Calculated properties

crystal & space group & system & theory & cleavage energy E$_{cl}$ [J/m²] \\
\hline
TiTe$_{5}$ & Cmcm & 2D form, number of layers: 1 & rVV10 & 0.35 \\